DD-PBE0 on HSE06 geometries gives an oxygen–lanthanum defect pair (Oᵢ–La_Al) in α-Al₂O₃ (charge +1, spin 1/2, about C1 symmetry, nucleus: O with 3 Al at 1.81 to 1.93 Å and 1 La at 2.16 Å, 2.4 Å from the atom with the most spin) an isotropic ¹⁷O hyperfine coupling a of -4.43 MHz, an axial ¹⁷O hyperfine coupling b (A∥ = a + 2b) of -3.48 MHz, a quadrupole coupling eQVzz/h of ¹⁷O of 3.38 MHz and a net spin on the atom (in its Voronoi cell) of 0.016 electrons. PBEsol ΔSCF on r2SCAN+rVV10 geometries gives a C atom (in a molecule with no bond to the surface; bonded to 3 H and N; one of 8 alike) of intact adsorbed Ti(NMe2)4 on Si₃N₄(0001) (β phase, NH₂: 6.0 nm⁻², NH: 6.0 nm⁻²) (surface concentration Γ = 0.67 nm⁻²) (remark: not checked against measurements) a core-level C 1s binding-energy shift (relative to C bonded to 3 H and N in gaseous Ti(NMe2)4, a mean over 8 such atoms) of -0.96 eV. LAK on r2SCAN geometries gives an O atom (bonded to 2 Ga and 1 Zn; 2.70 Å from the defect) at interstitial H (charge -1; as a hydroxyl; nearest metals Zn at 2.2 Å, Zn at 2.3 Å, Ga at 2.4 Å, Ga at 2.5 Å and Zn at 2.6 Å) in amorphous ternary oxide containing gallium and zinc in a mole ratio of 1 to 1 (remark: such values missed their lab check; a learned potential made the glass; metals trap two of the electrons; includes a lasting rearrangement of the glass; the sign means little, as η is near 1) a quadrupole coupling C_Q of ¹⁷O of -4.88 MHz. r2SCAN meta-GGA predicts that a substitutional cadmium impurity in Al (Fm-3m, No. 225) (remark: not checked against measurements) has a solution energy (against bulk Cd) of 0.75 eV. PBEsol on r2SCAN geometries gives molybdenum-site iridium in MoSi₂ (I4/mmm, No. 139) (remark: not checked against measurements; may not be converged with the cell's size) a solution energy (against bulk Ir and bulk Mo) of 1.23 eV. rev-vdW-DF2 predicts that the reaction Ni(Me-amd)2* → Ni(CH3NC(CH3)NCH2)(Me-amd)* + H* on Al/Ni-terminated NiAl(110) precovered with 5.5 C2H5 per nm² (1.64 nm² cell, Me-amd: N,N'-dimethylacetamidinate) (remark: this method missed its lab check on clean surfaces' barriers; the layer rearranges into a lower form than its reference; the barrier may be far too high, as the path may not begin at the reactant's lowest pose; counts from the reactant's rearranged layer; the top may be too high, as its layer is in a higher form than the reactant's; the search may have missed a lower arrangement of the layer; getting through the layer probably has a higher barrier) has an activation barrier from the adsorbed reactant of 1.76 eV. r2SCAN with HSE06 band edges + a polaron self-interaction correction gives Y on Sn's site in Zn2SnO4 (P4122) (remark: may be too deep; a charge may not be stable; less sure for a partly filled d or f shell; the host's gap may be too narrow; the carriers probably lie mostly on the host's atoms; this method missed its lab check) a transition level above valence band (0/-1) of 0.95 eV and a transition level below conduction band (0/-1) of 2.32 eV. r2SCAN meta-GGA predicts that interstitial C in monoclinic ZrO2 (P21/c) (net spin 1 μB at charge -1 and 0 μB at charge -2, in a metastable form at charge -2) (remark: one charge is never the lowest (negative U); such values missed their lab check) has a relaxation energy (charge -1, from the geometry of charge -2) of 1.11 eV, a Huang Rhys factor (charge -1, from the geometry of charge -2) of 25, an effective phonon energy (charge -1, along the -1/-2 configuration coordinate) of 38 meV, a relaxation energy (charge -2, from the geometry of charge -1) of 1.09 eV, a Huang Rhys factor (charge -2, from the geometry of charge -1) of 23 and an effective phonon energy (charge -2, along the -1/-2 configuration coordinate) of 41 meV. r2SCAN meta-GGA predicts that interstitial molybdenum in ZB AsGa (N↑ − N↓ equivalent to 1 μB at q = +1 and 0 μB at q = 0) (remark: such values missed their lab check) has an emission width at 0 K (electron capture at charge +1) of 0.11 eV and an emission width at 0 K (hole capture at charge 0) of 0.11 eV. r2SCAN meta-GGA predicts that a-In-Ga-Zn-O (In:Ga:Zn = 1:1:2) containing an O_i defect (at a site where it rests at charge 0 as a peroxide ion, with O bonded to Ga at 1.89 Å, Ga at 1.97 Å, and O bonded to Zn at 2.10 Å, In at 2.14 Å, Fermi level at the conduction band minimum, against ½O2) (remark: a learned potential made the glass; not checked against measurements, and a related check on crystals missed; one site in one model; includes a lasting rearrangement of the glass) has a formation energy (charge -2) of -1.29 eV. r2SCAN+rVV10 predicts that the etch step (*Ge)(*Si)(*SiH)GeF + HF(g) + H2O(g) → (*Ge)(*Si)GeF2 + *SiH2 + H2O(g) (HF breaking the Ge-Si dimer bond, with H2O as the proton's relay) on Si₀.₅Ge₀.₅(100)-(2×1):H (one H per dimer atom) (at the reacting Ge, whose initial neighbours F, Si, Si and Ge sit at 1.77, 2.40, 2.46 and 2.44 Å, with cleavage of the 2.46 Å bond, lateral cell area 1.22 nm²) (remark: this method missed its lab check on barriers; one random arrangement of the alloy) has an activation barrier (from the adsorbed state) of 1.46 eV, a transition-state energy (relative to the separated reactants) of 0.44 eV and a reverse barrier (from the adsorbed products) of 1.55 eV. DFT-LDA predicts that polar orthorhombic (Pca21) Hf₀.₅Zr₀.₅O₂ with Ba on 3.12% of the cation sites and compensating vacancies on 1.56% of the O sites ((001) film, +3% biaxial strain, one Zr₁₆Hf₁₅BaO₆₃ SQS, lowest-barrier unconstrained switching path found, 32 f.u.) (remark: not checked against measurements) has a switching barrier of 32.0 meV per formula unit. rev-vdW-DF2 gives the reaction Rh(acac)(cod)* → Rh(acac)* + cod* on Rh(111) precovered with 5.1 H per nm² (1.57 nm² cell, acac: acetylacetonate, cod: 1,5-cyclooctadiene) (remark: this method missed its lab check on clean surfaces' barriers; any barrier to entering the layer is left out; only an estimate, as no saddle converged) an energy of the transition state relative to the gas-phase reactant of -0.63 eV. HSE06 at r2SCAN's lattice gives gallium-site beryllium in monoclinic Ga₂O₃ (charge -1, at a 4-fold site of Ga, Cs symmetry, atom: the defect's Be, with 4 O as neighbours) a single-atom (Einstein) wavenumber (stiffest axis, with all other atoms held) of 701 cm-1. rev-vdW-DF2 gives an ordered monolayer of the amine C4H11N (R-NH2 → RNH2*, R = butyl) on bare rutile GeO₂(110) (remark: not checked against measurements; sensitive to the slab's thickness; a small difference, which magnifies errors; at one density or more, not every molecule is bonded to the surface) a reaction energy per added molecule (on going from 3.74 to 4.20 per nm², negative if favourable) of -0.7 eV. r2SCAN on r2SCAN+rVV10 geometries gives intact adsorbed Ru(EtCp)2 on fluorinated m-HfO₂(001) with 7.6 bridging F/nm² (surface concentration Γ = 0.95 nm⁻²) (remark: one of several forms of this termination; the surface is metastable, as it has a lower form) a shift of the vacuum level by the adsorbate (relative to the adsorbate-free surface) of -0.68 eV. LAK on r2SCAN geometries predicts that an In atom (bonded to 5 O; 3.84 Å from the defect) at an O vacancy (charge +2; the missing O was bonded to 1 In, 1 Ga and 1 Zn; nearest metals In at 2.1 Å, Ga at 2.1 Å, Zn at 2.4 Å, In at 3.2 Å and Ga at 3.3 Å) in amorphous InGaZnO_x (In/Ga/Zn molar ratio 3/1/1) (remark: such values missed their lab check, which had only other elements; a learned potential made the glass) has a quadrupole coupling C_Q of ¹¹⁵In of -119 MHz. DFT-LDA predicts that the P21/c monoclinic phase of ZrO₂ with Si dopants on 3.12% of cation sites and Ce co-dopants on 3.12% (zero stress, one Zr₃₀SiCeO₆₄ special quasirandom structure (SQS)) (remark: not checked against measurements) has a shortest edge of the pseudocubic cell of 5.117 Å, a middle edge of the pseudocubic cell of 5.150 Å and a longest edge of the pseudocubic cell of 5.293 Å. HSE06 hybrid DFT predicts that an O vacancy near the interfaces of HfO₂ over SiO₂ on Si(110) (0.1 Å into the amorphous HfO2 from interface 2, the first interface of SiO2 with HfO2, at a site bonded to 2 Hf + 1 Si) (remark: one site in one model; this method missed its lab check) has a transition level above valence band of Si (+1/0) of 0.78 eV, a transition level below conduction band of Si (+1/0) of 0.35 eV, a transition level above valence band of amorphous SiO2 (+1/0) of 4.49 eV, a transition level below conduction band of amorphous SiO2 (+1/0) of 2.98 eV, a transition level above valence band of amorphous HfO2 (+1/0) of 3.62 eV and a transition level below conduction band of amorphous HfO2 (+1/0) of 1.93 eV. LAK on r2SCAN geometries gives a Zn atom (bonded to 4 O; 3.63 Å from the defect) at an O vacancy (charge 0; the missing O was bonded to 4 Zn; nearest metals Zn at 1.6 Å, Zn at 1.8 Å, Zn at 1.8 Å, Zn at 2.9 Å and Zn at 3.1 Å) in amorphous InGaZnO_x (In/Ga/Zn molar ratio 1/3/6) (remark: such values missed their lab check; a learned potential made the glass) a quadrupole coupling C_Q of ⁶⁷Zn of -28.1 MHz. r2SCAN meta-GGA gives a nitrogen–hafnium defect pair (N_O–Hf_In) in bixbyite In₂O₃ (Ia-3, No. 206) (0 charge state, on the indium site with 6 oxygen neighbors between 2.13 and 2.23 Å) a Bader charge of In (one atom 5.1 Å from the defect's centre) of 1.94 e. r2SCAN meta-GGA gives silicon-site rhodium in RuSi (Pm-3m, No. 221) (element-rich limits at μ_i = μ_i(pure element) or where a vacancy formation energy reaches zero, other compounds neglected) (remark: not checked against measurements) a solution energy (Ru-rich, Rh from bulk Rh) of 1.70 eV and a solution energy (Si-rich, Rh from bulk Rh) of 1.97 eV. r2SCAN meta-GGA gives an In atom (bonded to 6 O at 2.06 to 2.40 Å) in amorphous In-Zn oxide (In:Zn = 2:1) (defect-free, quenched sample 5) (remark: such values missed their lab check, which had only other elements; a learned potential made the glass; the sign means little, as η is near 1) a quadrupole coupling C_Q of ¹¹⁵In of 230 MHz and a field-gradient asymmetry η of 0.99. transition-state theory with Eckart tunneling on PBE0-D3(BJ)//ωB97X-D3(BJ) predicts that the homogeneous gas-phase protolytic reaction between PtCl₂(CO)₂ and HBr producing PtBrCl(CO)₂ and HCl (remark: the same calculation in ωB97M-V missed its lab check on rates) has a log10 of the rate constant in cm³ molecule⁻¹ s⁻¹ (100 °C, high-pressure limit) of -19.8, a log10 of the rate constant in cm³ molecule⁻¹ s⁻¹ (200 °C, high-pressure limit) of -18.4, a log10 of the rate constant in cm³ molecule⁻¹ s⁻¹ (300 °C, high-pressure limit) of -17.5 and a log10 of the rate constant in cm³ molecule⁻¹ s⁻¹ (400 °C, high-pressure limit) of -16.8.